t-phase HfO2 (space group P42/nmc) with 6.25 cation% In and 6.25 cation% Nb, zero stress, one Hf28In2Nb2O64 special quasirandom structure (SQS) by PBEsol (remark: not checked against measurements; the tetragonal cell is distorted, and is tetragonal only on average) → calculated band gap (counting any defect levels) 3.1 eV
Yb:HfO2 in the antipolar Pbca phase, 6.25 cation% Yb, with compensating V_O on 1.56% of O sites, zero stress, one Hf30Yb2O63 special quasirandom structure (SQS) by r2SCAN (remark: not checked against measurements; 4f levels left out) → calculated band gap (counting any defect levels) 4.0 eV